Crystal, Space group, Functional, Result
hexagonal YNiP, No. 194, r2SCAN meta-GGA, principal EFG component V_zz at the Ni site 4.86 ×10²¹ V/m²; η of the EFG at Ni 0.00; Ni quadrupolar coupling magnitude 19.0 MHz; position of the highest-frequency peak in the nickel NQR spectrum 9.52 MHz; principal EFG component V_zz at the P site -0.19 ×10²¹ V/m²; η of the EFG at P 0.00
orthorhombic LaZrIn2, No. 47, r2SCAN meta-GGA, density of electronic states at ε_F 0.58 per eV per atom
monoclinic Bi4O5Br2, No. 4, r2SCAN+SOC, energy separation of the spin-split valence bands 9 meV; CB spin splitting 36 meV; spin-splitting parameter α of the conduction band 0.47 eV Å
monoclinic TiO2 (titanium dioxide), No. 12, r2SCAN shifted to the HSE06 gap, absorption threshold for vertical transitions at α = 1 μm⁻¹ 4.12 eV; calculated energy difference ΔE (absorption onset minus band gap) 0.32 eV; absorption threshold for vertical transitions at α = 10 μm⁻¹ 4.35 eV; direct absorption coefficient at 589 nm 0.00 per μm; maximum theoretical PV efficiency for a 0.5-micrometer-thick absorber (direct absorption only) 0.0 %
Ca5CuAu2, Pbam, r2SCAN meta-GGA, real part of the dielectric function at 633 nm -12; imaginary part of the relative permittivity at 633 nm 10
monoclinic Sc8MgHf2, No. 12, r2SCAN meta-GGA, magnetic moment 0.00 μB/atom
orthorhombic MnCoB, No. 69, r2SCAN meta-GGA, average volume per atom 9.1 A^3/atom
CoNi3Al4, P4/mmm, r2SCAN meta-GGA, imaginary part of the interband dielectric function at 0.5 eV 66; imaginary part of the interband dielectric function at 0.75 eV 28; imaginary part of the interband dielectric function at 1 eV 8.5; imaginary part of the interband dielectric function at 1.25 eV 7.5; imaginary part of the interband dielectric function at 1.5 eV 8.6; imaginary part of the interband dielectric function at 2 eV 8.0
La3SbAs2, Immm, r2SCAN+rVV10, ρλ figure of merit along the worst transport axis 420 ×10⁻¹⁶ Ω m²
orthorhombic RuBrCl2, No. 40, r2SCAN+rVV10, Br quadrupolar coupling magnitude 292 MHz; position of the highest-frequency peak in the bromine NQR spectrum 148 MHz
orthorhombic Mg2Pd3Zn3, No. 47, r2SCAN meta-GGA, "intraband plasma frequency 7.15 eV; root-mean-square Fermi velocity 9.48 ×10⁵ m/s; interconnect figure of merit ρλ 9.63 ×10⁻¹⁶ Ω m²; ω_p,min 6.53 eV; largest intraband plasma frequency 7.75 eV; resistivity × MFP along the best axis 8.74 ×10⁻¹⁶ Ω m²"
monoclinic Tl2PuO2F4, No. 12, r2SCAN meta-GGA, shortest Pu–O bond length 1.77 Å; shortest Pu–F bond length 2.21 Å; shortest Tl–F bond length 2.73 Å
monoclinic Ga2Se2S, No. 9, r2SCAN shifted to the HSE06 gap, refractive index at 589 nm for light polarized at 3° to a 2.70; refractive index for 589 nm light polarised parallel to the b-axis 2.74; refractive index approximately perpendicular to (001) at a wavelength of 589 nm 2.83
Zn2NiMn3O8, C2/m, r2SCAN+U, mean Ni spin moment together with the spin it induces in its surroundings 2 Bohr magnetons
monoclinic Rb3Pb2NpSe6, No. 12, r2SCAN+rVV10, DOS(E_F) (with SOC) 0.36 per eV per atom
Gd, Cmme, r2SCAN meta-GGA, "intraband plasma frequency 2.46 eV; root-mean-square Fermi velocity 3.51 ×10⁵ m/s; interconnect figure of merit ρλ 30.5 ×10⁻¹⁶ Ω m²; ω_p,min 1.70 eV; largest intraband plasma frequency 3.07 eV; resistivity × MFP along the best axis 20.9 ×10⁻¹⁶ Ω m²"
monoclinic C14H12Cl3N5Os, No. 15, r2SCAN+rVV10, n(Os 5d) per atom summed over filled states 5.6; occupied Os 5d band centre relative to the VBM -4.20 eV; n(C 2p) per atom summed over filled states 2.8; occupied C 2p band centre relative to the VBM -4.88 eV; n(N 2p) per atom summed over filled states 3.3; occupied N 2p band centre relative to the VBM -5.69 eV
monoclinic EuPd2(SO4)4, No. 12, r2SCAN meta-GGA, ρλ figure of merit along the worst transport axis 695 ×10⁻¹⁶ Ω m²; spin polarization P of the electric current 100 %
cubic Ho3Co4Ge13, No. 223, r2SCAN meta-GGA, mean net atomic charge of Ho from Bader analysis 1.59 e; mean net atomic charge of Co from Bader analysis -0.43 e; mean net atomic charge of Ge from Bader analysis -0.24 e
orthorhombic ZrNbSi2, No. 26, r2SCAN meta-GGA, CIELAB lightness 76; a* coordinate in CIELAB color space 0.00; b* 4; C*_ab 4
Cu2NiTaO6, P1, r2SCAN+U, mean net atomic charge of Cu from Bader analysis 1.32 e; mean net atomic charge of Ni from Bader analysis 1.39 e; mean net atomic charge of Ta from Bader analysis 3.00 e; mean net atomic charge of O from Bader analysis -1.17 e
cubic NiRh5Se8, No. 216, r2SCAN meta-GGA, magnetic moment 0.00 μB/atom
monoclinic KUCl4, No. 15, r2SCAN+U, average volume per atom 29.9 A^3/atom
Tl4CeY3S8, R-3m, r2SCAN+rVV10, size of the spin moment per cerium atom with spin-orbit interaction included 0.97 Bohr magnetons; total spin mag. moment incl. SO coupling 0.99 μB per formula unit